DFT results

Formula, Space group, System, Theory, Surface energy per unit area [J m⁻²]
YAlO3, Pnma, (121) surface, r²SCAN, 1.66